HISS gives the (110) surface plane of HfZrGa2 [I41md] (5.4 Å thick layer) a DOS within ~0.2 eV of E_F of 0.577 states/eV per atom.
HSE predicts that the (110) surface plane of VMo [Fd-3m] (10.8 Å thick layer) (remark: doubtful: it includes the strain energy of another functional's geometry) has an E_surf of 3.05 J/m2.
GGA-PBEsol predicts that Sc3C [Immm] (remark: doubtful: it relaxed to a cell whose proportions differ from the given one's by over 8%) has a DOS within ~0.4 eV of E_F of 1.130 states/eV per atom, a VRH shear modulus G of 50.99 GPa, a Young's modulus (Voigt–Reuss–Hill average) of 125.2 GPa, a VRH Poisson's ratio of 0.228, a longitudinal acoustic velocity (polycrystalline average) of 6.693 km/s and a transverse wave speed c_T in a polycrystalline solid of 3.974 km/s.
r²SCAN predicts that Ge substituting for In (site 1 of 3) in IrIn6 [P4/mmm] (1 in 24) (remark: doubtful) has a ΔE_sub of 0.31 eV.
PET-OMat-S (machine-learned potential) gives a tellurium-on-selenium substitution in Cu2InSeS2 [Cc] (1 out of 6) a ΔE_sub of 0.35 eV.
GAM gives a neutral vacant iodine site in Rb2TeBr4I2 [I4/m] (36-atom host supercell, chemical potentials taken from the elemental phases) (remark: doubtful: it includes the strain energy of another functional's geometry) a defect formation energy of 1.10 eV.
GGA-PBEsol gives a phosphorus-on-selenium substitution in SrFe2OSe2 [Pmmn] (1 out of 8) (remark: not the ground state; doubtful: the moment doesn't fit the electron count, so bands are partly filled on this k-mesh) a total spin magnetic moment of the cell of 23.63 μB and a highest spin moment of any atom of 2.825 μB.
r2SCAN+D3(BJ) gives a bismuth-on-sulfur substitution (site 7 of 8) in NbW3S8 [Pm] (1 out of 32) a DOS within ~0.4 eV of E_F of 0.253 states/eV per atom.
GGA-PBEsol predicts that the (100) surface plane of CaRhSiN [P4/nmm] (3.9 Å thick layer) has an E_vac − E_CBM of 3.57 eV.
GGA-PBEsol gives Ir2Rh [I41/amd] a volume per atom of 13.9 Å^3/atom.
r²SCAN gives Fe5Ir4 [I4/mmm] (remark: not the ground state; doubtful: two programs disagree under PBEsol) a lattice parameter c of 3.734 Å, an average nearest-neighbour interatomic distance of 2.638 Å and an average distance between Fe and its 12 nearest neighbours of 2.658 Å.
HSE predicts that the (10-10) surface plane of Ta2IrAl3 [P63/mmc] (13.3 Å thick layer) has a DOS within ~0.2 eV of E_F of 0.368 states/eV per atom.
r2SCAN+D4+SOC gives the (100) surface plane of RbZnInAs2 [C2/m] (13.5 Å thick layer) (remark: doubtful: it includes the strain energy of another functional's geometry) an E_surf of 0.47 J/m2.
r²SCAN predicts that an aluminum-on-indium substitution in L12 Ni3In (1 out of 8) has a DOS within ~0.4 eV of E_F of 0.732 states/eV per atom, a near-E_F spin polarization of -50.00 %, a total spin magnetic moment of the cell of 7.026 μB and a highest spin moment of any atom of 0.376 μB.
v2-sregTM predicts that Hf4S3Se3Te2 [P1] has a DOS within ~0.4 eV of E_F of 0.166 states/eV per atom.
BEEF-vdW predicts that HfSe3 [P21/m] has a calculated widest gap in the density of states around E_F of 0.368 eV and a calculated E_LUMO − E_HOMO of 0.368 eV. In experiments on HfSe3 (P21/m), the optical gap is 1.02 eV (ZrSe3 type, diffuse reflectance spectroscopy).